At the HSE06+D3(BJ) level, H2Hg2O3 (P-3m1) shows a calculated energy gap of 0.00 eV. At the B1WC level, SeO2 (P212121) (+3.6% shear strain between [100] and [001]) shows a calculated energy gap of 4.67 eV. According to PET-OMat-S (machine-learned potential), Co6Hf4ZnMg3 (Pm) (remark: without LO-TO splitting) has a maximum zone-center phonon frequency (no LO-TO splitting) of 320 1/cm. At the PBEsol level, Al2Ga4P3As3 (Pm) (+2.4% strain applied along the [100] axis) shows an atomic volume of 21.7 Å^3/atom.